Simulation summary

Q: What does DFT-HSE06 give for LiCdInSe3 (P1)?
A: The cell parameter a is 14.11 angstrom, the unit-cell parameter b is 4.237 angstrom, the lattice parameter c is 6.027 angstrom, the ρ is 4.799 g/cc, the ⟨dNN⟩ is 2.562 angstrom and the mean bond length at the Se site for 4-fold coordination is 2.605 angstrom.

Task: estimate the DFT-PBEsol result for a Fe_Co center (next to 9 Co and 3 Cu) in Co4Ag5Cu3 (P3m1) (with 25% iron).
Answer: cell parameter a 2.677 angstrom, lattice parameter c 26.07 angstrom, avg. dopant–NN distance (12 neighbors) 2.590 angstrom and volumetric strain based on volume per atom 0.604 %

Q: What does DFT-r2SCAN give for a Ga_In center in Zr3InC (Cmcm) (on 1 of 6 sublattice sites)?
A: The cell parameter a is 3.431 angstrom, the unit-cell parameter b is 11.92 angstrom, the lattice parameter c is 9.261 angstrom, the avg. dopant–NN distance (8 neighbors) is 2.981 angstrom and the volumetric strain based on volume per atom is -1.169 %.

Q: What does DFT-r2SCAN give for SrMg2InGe (I4mm)?
A: The cell parameter a is 4.570 angstrom and the lattice parameter c is 12.21 angstrom.

Q: What does DFT-r2SCAN give for an Ag_Rh center (next to 6 Sc and 2 Zr) in Sc5ZrRh6 (C2/m) (on 1 of 18 sublattice sites)?
A: The cell parameter a is 4.596 angstrom, the unit-cell parameter b is 13.75 angstrom, the lattice parameter c is 6.436 angstrom, the avg. dopant–NN distance (8 neighbors) is 2.858 angstrom and the volumetric strain based on volume per atom is 0.939 %.

Q: What does DFT-r2SCAN give for LiMgPtSb (F-43m)?
A: The cell parameter a is 6.480 angstrom.
Experimentally, it has a = 6.308 Å (filled zincblende type).

Task: estimate the DFT-PBEsol result for Cs2SnZn2Te4 (P-1).
Answer: cell parameter a 4.480 angstrom, unit-cell parameter b 8.677 angstrom and lattice parameter c 8.780 angstrom

Task: estimate the DFT-r2SCAN result for Ti3MoCo2 (P4/mmm).
Answer: cell parameter a 3.042 angstrom, lattice parameter c 8.975 angstrom, ρ 7.147 g/cc, ⟨dNN⟩ 2.605 angstrom and mean bond length at the Mo site for 8-fold coordination 2.656 angstrom

Q: What does DFT-r2SCAN give for a Ge_C center in rock-salt zirconium carbide (on 1 of 16 sublattice sites)?
A: The cell parameter a is 4.762 angstrom, the avg. dopant–NN distance (6 neighbors) is 2.524 angstrom and the volumetric strain based on volume per atom is 3.220 %.

Q: What does DFT-r2SCAN give for a Si_In center (site 2 of 2) in AuAg15In4 (P4/mmm) (on 1 of 8 sublattice sites)?
A: The cell parameter a is 4.190 angstrom, the lattice parameter c is 20.48 angstrom and the volumetric strain based on volume per atom is -0.895 %.

Q: What does DFT-r2SCAN give for ordered Ta0.5Nb0.5CuAl (Amm2)?
A: The cell parameter a is 8.041 angstrom, the unit-cell parameter b is 5.047 angstrom and the lattice parameter c is 8.541 angstrom.

Task: estimate the DFT-r2SCAN result for Au2CuSn3 (P6322).
Answer: cell parameter a 7.446 angstrom, lattice parameter c 5.400 angstrom, ρ 10.42 g/cc, ⟨dNN⟩ 2.749 angstrom and minimum atomic pair distance r_min 2.700 angstrom

Q: What does DFT-r2SCAN give for ScCuIn (P31m)?
A: The cell parameter a is 7.365 angstrom and the lattice parameter c is 3.526 angstrom.

Q: What does DFT-r2SCAN give for famatinite-type Cu3AsSe4?
A: The cell parameter a is 5.565 angstrom and the lattice parameter c is 11.07 angstrom.
Measurements on Cu3AsSe4 (I-42m) find a = 5.57, c = 10.957 Å (tetragonal, sphalerite-like).

Q: What does DFT-HSE06 give for Ba2F2BrI (P4mm)?
A: The cell parameter a is 4.547 angstrom and the lattice parameter c is 8.156 angstrom.

Task: estimate the DFT-HSE06 result for an As_Te center (site 2 of 2) in ordered BaSe0.25Te0.75 (Pmmm) (on 1 of 12 sublattice sites).
Answer: cell parameter a 4.862 angstrom, unit-cell parameter b 6.948 angstrom, lattice parameter c 9.857 angstrom, avg. dopant–NN distance (6 neighbors) 3.416 angstrom and volumetric strain based on volume per atom -0.738 %

Q: What does DFT-r2SCAN give for Sn substituting for Pb in PbRu2TiO6 (R3) (1 in 4)?
A: The cell parameter a is 5.324 angstrom, the lattice parameter c is 14.20 angstrom, the avg. dopant–NN distance (3 neighbors) is 2.050 angstrom and the volumetric strain based on volume per atom is -1.138 %.

Q: What does rVV10 give for Sb2CrS6 (P-1)?
A: The cell parameter a is 3.668 angstrom, the unit-cell parameter b is 7.224 angstrom and the lattice parameter c is 7.999 angstrom.

Task: estimate the DFT-r2SCAN result for a Hf_Zr center (site 2 of 3) in Zr3Al2 (P42/mnm) (on 1 of 24 sublattice sites).
Answer: cell parameter a 7.655 angstrom, lattice parameter c 6.973 angstrom, avg. dopant–NN distance (6 neighbors) 2.888 angstrom and volumetric strain based on volume per atom -0.235 %

Q: What does DFT-PBEsol give for Ru3Rh2Co5 (P3m1) (remark: doubtful)?
A: The cell parameter a is 2.614 angstrom and the lattice parameter c is 20.34 angstrom.

Task: estimate the DFT-r2SCAN result for Au substituting for In (4-fold site) in In3S4 (I41/amd) (1 in 12).
Answer: cell parameter a 7.756 angstrom, lattice parameter c 10.95 angstrom, avg. dopant–NN distance (4 neighbors) 2.519 angstrom and volumetric strain based on volume per atom -2.345 %

Q: What does DFT-PBEsol give for a Pd_Ti center (site 1 of 2) in barium titanate (BaTiO3) (C2221) (on 1 of 6 sublattice sites)?
A: The cell parameter a is 5.694 angstrom, the unit-cell parameter b is 9.862 angstrom, the lattice parameter c is 13.86 angstrom, the avg. dopant–NN distance (6 neighbors) is 2.000 angstrom and the volumetric strain based on volume per atom is -0.349 %.

Task: estimate the DFT-r2SCAN result for a Si_C center in Hf2ZnC (P63/mmc) (on 1 of 8 sublattice sites).
Answer: cell parameter a 3.302 angstrom, lattice parameter c 14.22 angstrom, avg. dopant–NN distance (6 neighbors) 2.460 angstrom and volumetric strain based on volume per atom 2.914 %

Task: estimate the DFT-r2SCAN result for Ge substituting for In (site 2 of 6) in In6Ga2As7Sb (Cm) (1 in 18).
Answer: cell parameter a 7.420 angstrom, unit-cell parameter b 4.281 angstrom, lattice parameter c 28.07 angstrom, avg. dopant–NN distance (4 neighbors) 2.513 angstrom and volumetric strain based on volume per atom -0.496 %

Q: What does DFT-r2SCAN give for a Se_Bi center in RbGaBiH (P3m1) (on 1 of 9 sublattice sites)?
A: The cell parameter a is 4.526 angstrom, the lattice parameter c is 6.245 angstrom, the avg. dopant–NN distance (3 neighbors) is 2.645 angstrom and the volumetric strain based on volume per atom is -0.496 %.

Q: What does DFT-r2SCAN give for ZrTaW14 (Cmmm)?
A: The cell parameter a is 6.376 angstrom, the unit-cell parameter b is 9.049 angstrom and the lattice parameter c is 9.026 angstrom.

Task: estimate the DFT-r2SCAN result for Ca2LaCu (P4mm).
Answer: cell parameter a 3.656 angstrom and lattice parameter c 9.688 angstrom

Q: What does DFT-PBEsol give for HfVPd3Te10 (P1)?
A: The cell parameter a is 3.814 angstrom, the unit-cell parameter b is 7.038 angstrom and the lattice parameter c is 14.50 angstrom.

Task: estimate the DFT-r2SCAN result for KCu2BiCl6 (R-3).
Answer: cell parameter a 6.896 angstrom and lattice parameter c 21.02 angstrom

Q: What does DFT-r2SCAN give for a P_Se center (site 2 of 2) in ordered ScSe0.75S0.25 (Cmmm) (on 1 of 12 sublattice sites)?
A: The cell parameter a is 7.647 angstrom, the unit-cell parameter b is 10.79 angstrom, the lattice parameter c is 3.805 angstrom, the avg. dopant–NN distance (6 neighbors) is 2.566 angstrom and the volumetric strain based on volume per atom is -0.523 %.

Task: estimate the DFT-r2SCAN result for a Pb_Mg center in MgGa (Cmcm) (on 1 of 12 sublattice sites).
Answer: cell parameter a 4.074 angstrom, unit-cell parameter b 9.682 angstrom, lattice parameter c 4.098 angstrom, avg. dopant–NN distance (7 neighbors) 2.997 angstrom and volumetric strain based on volume per atom 2.755 %

Task: estimate the DFT-r2SCAN result for YTlSSe (P63mc).
Answer: cell parameter a 4.085 angstrom and lattice parameter c 15.32 angstrom